Simulation summary

| formula | space group | case | functional | remark | result |
|---|---|---|---|---|---|
| bare TiN(100) | - | C atom (in C10H24N3W; bonded to 3 H and C; one of 6 alike) of the adsorbed product of the step W(NtBu)2(NMe2)2 → W(NtBu)2(NMe2)* + NMe2*, coverage 0.86 per nm² | RPBE ΔSCF on r²SCAN+rVV10 geometries | its lab check passed, but had no case like this; the product may have lower forms; the hole is probably overscreened in this small cell | binding energy of the C 1s photoemission line (zero at the Fermi level, calibrated using one measured line) 285.53 eV |
| fluorine-terminated germanium (110) with one Ge-F bond per top-layer atom | - | etch step (*Ge)GeF3 + H2O(g) → *GeH + GeF3(OH)(g) (H2O breaking the last Ge-Ge back bond; once the site has reacted with 2 F2), 1.36 nm² surface cell | RPBE//r²SCAN+rVV10 | r2SCAN+rVV10 missed its lab check on barriers; a higher saddle may lie on the way; may include the relief of strain in an etched pit; other bonds change too; the saddle covers only a later part of the step; the saddle covers only part of the step | transition-state energy relative to the adsorbed products 1.28 eV |
| a-Ga2O3 | - | Ga atom (bonded to 4 O; 3.58 Å from the defect) at an O vacancy holding one H (charge -1; as H on metal; the missing O was bonded to 3 Ga; nearest metals Ga at 1.7 Å, Ga at 1.7 Å, Ga at 2.0 Å, Ga at 3.3 Å and Ga at 3.3 Å) | DFT-r2SCAN | not checked against measurements; a learned potential made the glass; metals trap two of the electrons; without the cell's charged background, about 0.2 eV higher per unit of positive charge; with the core hole its sign may differ | Ga 1s XPS binding energy shift (initial-state approximation) referenced to the mean of all Ga sites in the defect-free film 0.01 eV; Ga 1s binding energy shift without final-state effects, relative to the same atom in the absence of the defect -0.15 eV |
| β-Si3N4(0001) with a mixed termination of 6.0 OH nm⁻² and 6.0 NH nm⁻² | - | etch step (*N)2(*NH)Si(OH) + HF(g) + NH3(g) → (*N)(*NH)SiF(OH) + *NH + NH3(g) (HF breaking the Si-N back bond (to *N), with NH3 as the proton's relay), 1.50 nm² surface cell | HSE06-D3(BJ)//r²SCAN+rVV10 with a ωB97M-V cluster correction | not checked against measurements; a better way to the gas may need less; the surface is metastable, as it has a lower form | desorption energy of the gas-phase product 0.32 eV |
| bare Al(111) | - | ordered monolayer of the phosphonic acid C6H6F9O3P (R-PO(OH)2 → RPO3H* + ½ H2, R = 1H,1H,2H,2H-perfluorohexyl), 3.63 molecules per nm², 1 per cell | BEEF-vdW on rev-vdW-DF2 geometries | this kind of calculation missed its lab check; such changes were mostly too negative; a thicker slab binds a little more weakly | work function change upon coating 0.03 eV |
| gas-phase ligand-exchange reaction SiBr(CH3)3 + Al(CH3)3 → Si(CH3)4 + Al(CH3)2Br | - | - | CCSD(T)//ωB97X-D3(BJ) | not checked against measurements | enthalpy change of the reaction at 298 K -64.3 kJ/mol |
| InAl3As4 | No. 215 | Fe dopant on an Al site, ordered alloy | DFT-HSE06 | less sure for a partly filled d or f shell; this method missed its lab check | charge-state transition level (0/−) referenced to the VBM 0.66 eV; charge-state transition level (0/−) under the CBM 1.50 eV |
| SiHMe3 adsorbed on Si(111), with one Cl on each top Si atom | - | molecular adsorption, coverage 0.87 nm⁻² | r²SCAN+rVV10 | not checked against measurements | E_slab+ads − E_slab − E_ads,free -0.28 eV |